DFT results

When BCl3 adsorbed on β-Si3N4(0001) with 6.0 OH and 6.0 NH per nm² (coverage 0.67 per nm², intact) is calculated with r2SCAN+rVV10 (remark: the surface is metastable, as it has a lower form; a bond of the surface opens), the net Bader charge of the adsorbate is 0.01 e and the change in vacuum level on adsorption is 0.67 eV.
When an I atom (bonded to 3 Mo of the surface) of reacted EtI (split into C2H5 (on Mo) and I (on Mo)) on bare Mo(110) (coverage 0.89 per nm²) is calculated with RPBE ΔSCF on r2SCAN+rVV10 geometries (remark: its lab check passed, but had no case like this; other products may be lower), the iodine 3d5/2 electron binding energy below the Fermi level after calibration against a single experimental peak is 620.20 eV.
When a Zn atom (bonded to 4 O at 1.92 to 2.01 Å) in amorphous InGaZnO4 with a low mass density of 4.75 g cm⁻³ (defect-free, quenched sample 6) is calculated with DFT-r2SCAN (remark: such values missed their lab check; a learned potential made the glass), the zinc-67 quadrupolar coupling C_Q is 24.4 MHz and the ηQ is 0.86.
We ran PBEsol on HSE06 geometries on a C–N defect pair (CAl–NO) in α-alumina (R-3c, #167) (charge -1, spin 1/2, about C1 symmetry, nucleus: Al with 6 O at 1.75 to 2.12 Å, 3.15 Å from the atom with the most spin) (remark: this charge is never the stable one; the isotropic part lacks core polarization) and found that its isotropic ²⁷Al HFCC is 24.7 MHz and its axial hyperfine coupling constant b of ²⁷Al with A∥ = a + 2b is 1.54 MHz.
When a C atom (bonded to 3 H and C; 1.8 Å above the adsorbate-free surface's top heavy atom) of intact adsorbed Hf(MeCp)2Me(OMe) on dried amorphous SiO2, with strained, exposed Si and 1.4 free OH per nm² (coverage 0.69 per nm²) is calculated with r2SCAN on r2SCAN+rVV10 geometries (remark: one small patch, and a learned potential made the glass; the surface is metastable, as it has a lower form), the Bader atomic charge q(C) in the electronic ground state is 0.03 e, the final-state partial charge on C from Bader analysis, including the charge of the core hole is -1.13 e and the number of electrons gained by the adsorbate on core-hole formation from Bader analysis, which overestimates the charge transfer is 0.06.
We ran RPBE on r2SCAN+rVV10 geometries on one yttrium atom on an unsupported 1H-phase MoSe2 monolayer with one selenium vacancy on the upper side (remark: the same calculation in r2SCAN+rVV10 missed its lab check) and found that its E_sheet + E_free atom − E_sheet+atom at the most stable site is 4.73 eV, its energy of the transition state for crossing the sheet, with the free atom as zero is 0.25 eV, its energy of the most strongly bound site measured from the adatom state on the pristine sheet is -3.33 eV and its relative energy of the pass-through transition state (zero: adatom on pristine sheet) is 1.64 eV.
We ran r2SCAN+rVV10 on the reaction N-H* + Si3H8 → N-SiH(SiH3)2* + H2 on NH2/OH/NH-terminated amorphous Si2N2O (1.7, 3.4 and 3.4 groups/nm², respectively) (1.18 nm² cell) (remark: one patch of a glass that a learned potential made; the slab has a lower form) and found that its lower bound on the magnitude of the imaginary vibrational frequency at the transition state is 63 cm⁻¹.
When ordinary Zn–O bond in the vicinity of the interface of amorphous HfO2 on amorphous InGaZn4O7 (1.9 Å into the amorphous InGaZn4O7 from interface 2, total charge 0, reaction: Zn-O + H2 → Zn-H + H-O) is calculated with HISS + transition-state theory with a kT/h prefactor (remark: one path at one site in one model; may include a change elsewhere in the stack; not checked against measurements), the lg(kf/s⁻¹), ZPE-corrected, at 125 °C is 3.9 and the lg(kf/s⁻¹), ZPE-corrected, at 400 °C is 7.8.
We ran RPBE//r2SCAN+rVV10 on the reaction Al* + F* + Zn(C2H5)2(g) → Al(C2H5)* + ZnF(C2H5)(g) at a top Al atom (originally bonded to 5 F) on α-AlF3(01-12), 5c site (1.92 nm² cell) (remark: not checked against measurements; a state may be metastable) and found that its reaction energy of the ligand's uptake is 1.65 eV.
We ran ωB97X-D3(BJ) on WCl5 + SiCl2 → W(SiCl3)Cl4 (insertion, gas phase) and found that its ΔSr(T = 298 K, P = 1 bar) is -174.3 J/(mol K) and its zero-point energy correction to the reaction enthalpy is 7.0 kJ mol⁻¹.
We ran r2SCAN-D4//PBE0-D3(BJ) on the gas-phase reaction NiCp(allyl) → Ni(allyl) + Cp (remark: not checked against measurements) and found that its bond dissociation energy at 298 K (as an enthalpy) is 408.0 kJ mol⁻¹.
When O2 adsorbed on H-terminated 4H-SiC(0001), with one H on each top Si atom (coverage 1.02 per nm², intact) is calculated with r2SCAN+rVV10 (remark: at best metastable, as a reacted form is lower in r2SCAN+rVV10), the net Bader charge of the adsorbate is -0.01 e, the change in vacuum level on adsorption is -0.01 eV and the absolute value of the Hirshfeld magnetic moment on the adsorbate is 2.00 μ_B.
We ran r2SCAN+rVV10 on tetrakis(dimethylamido)molybdenum adsorbed on bare Cu(111) (0.88 nm² cell) (remark: crowded by its periodic images) and found that its d_min(Mo_molecule–Cu_surface) is 2.70 Å, its d_min(N_molecule–Cu_surface) is 2.05 Å, its largest Mo-N bond stretch on adsorption is 14 % and its Bader net charge of the adsorbate is -0.01 e.
When C at the O position (CO) in monoclinic zirconia (charge +3, spin 1/2, on the O site with 3 Zr at a mean 2.09 Å, about C1 symmetry) is calculated with PBEsol on HSE06 geometries, the total carbon spin population is 0.46 electrons, the total oxygen spin population is 0.32 electrons and the total zirconium spin population is 0.22 electrons.
We ran DFT-PBEsol on the W adatom on Si-terminated W5Si3-type W5Si3(110) (top atoms shifted to the lowest form found in the cut's own cell) (remark: not checked against measurements) and found that its E_f,eff (300 °C, stoichiometric bulk reference) is 2.06 eV.
When trivalent germanium bonded to three other Ge atoms near the Ge(001)/GeO2 interface (nitrided GeO2) (0.9 Å into the Ge from interface 2, total charge 0, reaction: Ge• + H2 → Ge-H + H) is calculated with r2SCAN+rVV10 (remark: one path at one site in one model; the released atom ends up bonded, not free; not checked against measurements), the forward reaction barrier is 1.62 eV, the Ea,rev is 0.75 eV and the energy change of the reaction (products minus reactants) is 0.87 eV.
We ran harmonic transition-state theory on rev-vdW-DF2 on the reaction CH3C(C)CH* → CH3C(C)C* + H* on Ru(0001) (remark: this method missed its lab check on barriers) and found that its log10 k_fwd (s⁻¹) at 200 °C is 7.6, its log10 k_fwd (s⁻¹) at 300 °C is 8.6, its log10 k_fwd (s⁻¹) at 400 °C is 9.3 and its log10 of the backward rate constant in site⁻¹ s⁻¹ at 300 °C and unit coverages is 8.3.
We ran B2GP-PLYP-D3(BJ)//ωB97X-D3(BJ) on the reaction WF2(NH2)(g) → WF(NH2)(g) + F(g) (remark: not checked against measurements; a ground state's spin is unsure) and found that its bond cleavage energy at 0 K is 5.77 eV.
When a van der Waals stack of 5 WS2 monolayers in AbA-BcB-AbA-CaC-AcA registry (sites lettered from the bottom, anions in capitals) is calculated with DFT (LDA) (remark: not checked against measurements), the difference in mean electrostatic potential at the atomic sites (layer 2 minus layer 1, counted from the bottom) is -65.6 mV, the difference in mean electrostatic potential at the atomic sites (layer 3 minus layer 2, counted from the bottom) is 77.6 mV, the difference in mean electrostatic potential at the atomic sites (layer 4 minus layer 3, counted from the bottom) is 77.9 mV and the difference in mean electrostatic potential at the atomic sites (layer 5 minus layer 4, counted from the bottom) is -12.2 mV.
When the reaction SiH3CH3(g) → SiH2CH3* + H* (dissociative adsorption) at the two atoms of one dimer (bare Ge and bare Ge) on clean Ge(001)-2×1 with +1.5% in-plane biaxial strain (2.64 nm² cell) is calculated with transition-state theory on rev-vdW-DF2//r2SCAN+rVV10 (remark: r2SCAN+rVV10 missed its lab check on barriers), the log₁₀ of the rate of crossing the barrier from the gas, per free site, in s⁻¹, at p = 1 Torr and T = 300 °C is -0.9, the log₁₀ of the rate of crossing the barrier from the gas, per free site, in s⁻¹, at p = 1 Torr and T = 400 °C is -0.5, the log₁₀ of the rate of crossing the barrier from the gas, per free site, in s⁻¹, at p = 1 Torr and T = 500 °C is -0.1, the base-10 logarithm of the rate constant (s⁻¹) at 300 °C, with the adsorbed state as the initial state is 6.7, the base-10 logarithm of the rate constant (s⁻¹) at 400 °C, with the adsorbed state as the initial state is 7.5 and the base-10 logarithm of the rate constant (s⁻¹) at 500 °C, with the adsorbed state as the initial state is 8.1.
We ran r2SCAN with HSE06 band edges on Cl on As's site in CuAu-ordered GaAlAs2 (P-4m2) (an ordered alloy) (remark: a further charge may be stable) and found that its max. stable charge state q is 2 e.
We ran HSE06 (partly with r2SCAN force constants) + T-matrix and Boltzmann transport on Li at the In position (LiIn) in cubic indium oxide (C2-symmetric In site, charge -2, no free-carrier scattering, 1e20 defects/cm³) (remark: the same calculation in r2SCAN missed its lab check on dopants that give free carriers; the defect's scattering is probably a little low; the change in the bonds probably reaches beyond the atoms calculated; rough, as an atom is too loosely held to be harmonic) and found that its κ_lat(200 K) is 15.0 W/m·K, its κ_lat(400 K) is 7.76 W/m·K and its κ_lat(600 K) is 5.52 W/m·K.
When CH3CH2CHCH2 adsorbed on Ir(111) is calculated with r2SCAN+rVV10//rev-vdW-DF2 (remark: the same calculation in rev-vdW-DF2 missed its lab check on binding energies), the ΔG_ads (harmonic approximation, 200 °C, 10 Pa) is -0.33 eV, the ΔG_ads (harmonic approximation, 300 °C, 10 Pa) is -0.05 eV and the ΔG_ads (harmonic approximation, 400 °C, 10 Pa) is 0.22 eV.
We ran DFT-PBEsol on antipolar Pbca HfO2 co-doped with 12.5% La and 6.25% Ge on the cation sublattice and charge-compensated by 3.12% vacancies on the O sublattice (stress-free, one quasi-random Hf26La4Ge2O62 cell) (remark: not checked against measurements; the polar phase is strongly distorted) and found that its energy relative to the polar orthorhombic Pca2_1 phase is -2.4 meV per formula unit.